First-principles data

At the PBEsol ΔSCF on r²SCAN+rVV10 geometries level, an N atom (in C6H18HfN3; bonded to 2 C and Hf) of reacted Hf(NMe2)4 (split into C6H18HfN3 (on O and Ti) and C2H6N (on Ti)) on bare TiO2 rutile (110) surface (coverage 0.87 per nm²) (remark: its lab check passed, but had no case like this; other products may be lower) shows a core-level N 1s binding energy (from the vacuum level of the adsorbate-free surface, calibrated to one measured line) of 403.91 eV.

According to PBEsol ΔSCF on r²SCAN+rVV10 geometries, an N atom (bonded to 2 C and Sn; N-C 1.43 to 1.44 Å, N-Sn 2.13 Å) of intact adsorbed Sn(NMe2)4 on adsorbate-free cubic-phase TaN(100) with structural distortion (coverage 0.65 per nm²) (remark: its lab check passed, but had no case like this; the thin slab distorts; the surface is metastable, as it has a lower form; the slab is probably too thin, so it may be 0.4 eV off; at best metastable, as a reacted form is lower) has a core-level N 1s binding energy (from the Fermi level, calibrated to one measured line) of 398.79 eV and a core-level N 1s binding-energy shift (relative to the substrate's own line) of 0.15 eV.

According to HSE06 ΔSCF on r²SCAN+rVV10 geometries, an N atom (in C6H18N3Zr; bonded to 2 C and Zr; one of 2 alike) of the adsorbed product of the step O-Zr(NEtMe)3* + NH3 → O-Zr(NH2)(NEtMe)2* + HNEtMe (earlier: Zr(NEtMe)4 binds at O-H and loses NEtMe as HNEtMe) on (101) surface of α-cristobalite SiO2 with a single-silanol density of 4.9 nm⁻² (coverage 0.61 per nm²) (remark: its lab check passed, but had no case like this; the product may have lower forms) has a core-level N 1s binding energy (from the vacuum level of the adsorbate-free surface, calibrated to one measured line) of 402.88 eV.

At the PBEsol ΔSCF on r²SCAN+rVV10 geometries level, an N atom (bonded to 4 Al of the surface) of reacted NF3 (split into N (on Al) and 3 × F (on Al)) on bare Al(111) surface (coverage 0.91 per nm²) (remark: its lab check passed, but had no case like this; other products may be lower) shows a core-level N 1s binding energy (from the Fermi level, calibrated to one measured line) of 396.72 eV.

According to r²SCAN ΔSCF on r²SCAN+rVV10 geometries, an N atom (bonded to H and 2 C, and to Mo of the surface) of intact adsorbed HNEt2 on bare Mo(110) surface (coverage 0.89 per nm²) (remark: its lab check passed, but had no case like this) has a core-level N 1s binding energy (from the Fermi level, calibrated to one measured line) of 399.84 eV.

According to r²SCAN ΔSCF, an N atom (bonded to 1 Hf at 2.15 Å and 4 Ta at 2.26 to 2.32 Å; 2.7 Å from the defect's centre; 1.0 Å outside the electrode's outer plane) at interstitial H (1.8 Å into the monoclinic HfO2(001) from the electrode's outer plane) in a stack of monoclinic HfO2(001) film with TaN(001) top and bottom electrodes (remark: atoms' shifts narrowly missed their lab check; one small model of the interface; the stack has a lower, rebuilt form) has a core-level N 1s binding energy (from the Fermi level, calibrated to one measured line) of 397.46 eV and a core-level N 1s binding-energy shift (relative to the mean line inside the electrode without the defect) of -0.25 eV.

According to HSE06 ΔSCF on r²SCAN+rVV10 geometries, an N atom (bonded to N and C, and to Hf of the surface) of intact adsorbed benzotriazole on fluorinated (-111) face of monoclinic-phase HfO2 carrying 18.3 fluorine atoms per square nanometer (coverage 0.76 per nm²) (remark: its lab check passed, but had no case like this; the surface is metastable, as it has a lower form; a bond of the surface opens) has a core-level N 1s binding energy (from the vacuum level of the adsorbate-free surface, calibrated to one measured line) of 407.32 eV.

According to PBEsol ΔSCF on r²SCAN+rVV10 geometries, an N atom (bonded to 2 C and Zr, and to Zr of the surface; one of 3 alike) of intact adsorbed ZrCp(NMe2)3 on clean m-ZrO2(-111) (coverage 0.75 per nm²) (remark: its lab check passed, but had no case like this) has a core-level N 1s binding energy (from the vacuum level of the adsorbate-free surface, calibrated to one measured line) of 403.45 eV.